First-principles data

Cr2Tl (I4/mmm) by vdW-DF-cx (remark: doubtful: it includes the strain energy of another functional's geometry) => heat of formation 0.63 eV/atom
β-brass (ZnCu) (Pm$\bar{3}$m) by DFT (PBEsol) => heat of formation -0.10 eV/atom; vs measured: formation enthalpy = -24.1 kJ/mol (ordered)
Al5Sb2As3 (Cm) by r2SCAN meta-GGA (remark: doubtful: it includes the strain energy of another functional's geometry) => heat of formation -0.45 eV/atom
scandium indium nitride (Sc$_{4}$InN$_{5}$) (I4/mmm) by r2SCAN+D3(BJ)-ATM => heat of formation -1.78 eV/atom
Al$_{2}$AsI (Cm) by rVV10 => heat of formation -0.31 eV/atom
InYSiGeO$_{7}$ (P1) by DFT-LDA => heat of formation -2.74 eV/atom
AlGa$_{2}$SbAs$_{2}$ (Cm) by optB88-vdW (remark: doubtful: it includes the strain energy of another functional's geometry) => heat of formation -0.32 eV/atom
Sb$_{2}$SeTe$_{2}$ (R3m) by PBE+D3(BJ) => heat of formation -0.16 eV/atom
orthorhombic Zn4SSeTe2 (Pmm2) by DFT (PBE) => heat of formation -0.57 eV/atom
Y2Sc2AlPN4 (Imm2) by PET-OMat-S (machine-learned potential) => heat of formation -1.41 eV/atom
CrGe2Se2S (Immm) by r2SCAN meta-GGA => heat of formation -0.30 eV/atom
TiHfGe$_{2}$Si$_{2}$ (C2) by DFT-LDA (remark: doubtful: it includes the strain energy of another functional's geometry) => heat of formation -0.55 eV/atom
RbLaCl4 (R-3m) by PET-OMAD-S (machine-learned potential) => heat of formation -2.06 eV/atom
AlInGa2Zn2O8 (Pm) by DFT (PBE) (remark: doubtful: it includes the strain energy of another functional's geometry) => heat of formation -1.78 eV/atom
GeBiSbTe4 (R3m) by r2SCAN+rVV10 (remark: doubtful: it includes the strain energy of another functional's geometry) => heat of formation -0.15 eV/atom
zirconium iron sulfide (Zr$_{6}$FeS$_{2}$) (P$\bar{6}$2m) by DFT (PBEsol) => heat of formation -0.84 eV/atom
α-GeSe (Pnma), isolated sheet, 1 layer by rev-vdW-DF2 => heat of formation -0.13 eV/atom
indium gallium antimonide (InGa$_{2}$Sb$_{3}$) (Cm) by DFT (PBEsol) (remark: doubtful: it includes the strain energy of another functional's geometry) => heat of formation -0.10 eV/atom
Co$_{4}$Cu$_{3}$ intermetallic (P3m1) by DFT-LDA (remark: doubtful: it includes the strain energy of another functional's geometry) => heat of formation 0.09 eV/atom
bismuth vanadium carbide (BiVC$_{2}$) (P6$_{3}$mc), isolated sheet, 1 layer by PET-OMat-S+D3(BJ) (machine-learned potential) => heat of formation 1.06 eV/atom
HfZrW2O8 (C222) by DFT (PBEsol) (remark: doubtful: it includes the strain energy of another functional's geometry) => heat of formation -2.51 eV/atom
Ba$_{3}$Si$_{6}$N$_{2}$O$_{12}$ (P$\bar{3}$) by DFT (PBEsol) => heat of formation -2.80 eV/atom
YNbO4 (P2/c) by r2SCAN meta-GGA (remark: doubtful: it includes the strain energy of another functional's geometry) => heat of formation -3.40 eV/atom
Mg2Zn4S3Te3 (Cm) by DFT (PBEsol) => heat of formation -0.71 eV/atom